DFT results

## C3GaNSi3 [Pm, no. 6]
DFT (r2SCAN) results
shear elastic modulus: 176 GPa
Young's modulus (Y): 418 GPa
transverse contraction ratio: 0.18
density ρ: 4.03 g/cm3
modulus of hydrostatic compression: 221 GPa
universal elastic anisotropy index: 0.17

## TaWMo [Fmm2]
DFT (r2SCAN) results
volume-normalized absorption cross section of a small nanosphere in water (400–700 nm): 11 μm²/μm³
volume-normalized absorption cross section of a small nanosphere in water (700–1350 nm): 4.2 μm²/μm³

## SnTe5Y6 [C2/m, no. 12]
r²SCAN+rVV10 results
mean net atomic charge of Y from Bader analysis: 1.65 e
mean net atomic charge of Sn from Bader analysis: -2.13 e
mean net atomic charge of Te from Bader analysis: -1.56 e

## Ir2NiTe4 [Fd-3m, no. 227]
DFT (r2SCAN) results
volume-normalized absorption cross section of a small nanosphere in water (400–700 nm): 13 μm²/μm³
volume-normalized absorption cross section of a small nanosphere in water (700–1350 nm): 7.6 μm²/μm³

## BaNa2O5Os [Immm, no. 71]
r²SCAN shifted to the HSE06 gap results
static refractive index n(0): 2.35
clamped-ion dielectric permittivity ε(∞): 5.52
refractive index n (λ = 589 nm): 2.79
double refraction at long wavelengths: 0.218
Δn at 589 nm: 1.177
direct absorption edge (α = 1 μm⁻¹): 1.56 eV

## Br6K2LiTi [P21/c, no. 14]
r²SCAN+U+rVV10 results
total magnetic moment per atom: 0.10 μ_B/atom

## F4H8MgN2 [P21/c, no. 14]
r²SCAN+rVV10 results
hole effective mass along the c axis: 2.4 mₑ
hole effective mass along the b axis: 2.7 mₑ

## TaNbCo4 [F-43m]
DFT (r2SCAN) results
⟨V_Bader⟩(Ta): 14.8 Å³
⟨V_Bader⟩(Nb): 14.2 Å³
⟨V_Bader⟩(Co): 12.1 Å³